Calculated properties

formula & symmetry & theory & occupation n_4d per Pd atom & centre of gravity of the occupied Pd 4d states with respect to the Fermi energy [eV] & occupation n_4d per Ag atom & centre of gravity of the occupied Ag 4d states with respect to the Fermi energy [eV] & occupation n_4s per Ga atom & centre of gravity of the occupied Ga 4s states with respect to the Fermi energy [eV] \\
\hline
Pd2AgGa2 & P4/mbm, no. 127 & DFT-r2SCAN & 9.3 & -3.59 & 9.8 & -4.97 & 1.1 & -7.46 \\